| Formula | Space group | Case | Method | Result |
|---|---|---|---|---|
| HgGeS | - | (11-20) film, about 9 Å thick, with Pb for the outermost Ge | DFT-PBEsol | average nearest-neighbor distance ⟨dNN⟩ 2.541 Å; out-of-plane distance between the outermost atoms 7.886 Å; nearest-neighbour distance from a substitution site to the rest of the slab 2.634 Å |
| NbF4 | I4/mmm | sheet, 2 layers | r2SCAN+D3(BJ) | average nearest-neighbor distance ⟨dNN⟩ 1.934 Å; out-of-plane distance between the outermost atoms 7.651 Å; mean interlayer d-spacing 3.950 Å |